Computed values

r2SCAN+U+rVV10 predicts that Cr₂In₃NaCl₉ [C2/m, monoclinic] has a calculated direct gap Eg^dir of 0.27 eV. r2SCAN predicts that alpha-calcium tetrahydroborate [Fddd, orthorhombic] has a calculated direct gap Eg^dir of 5.38 eV.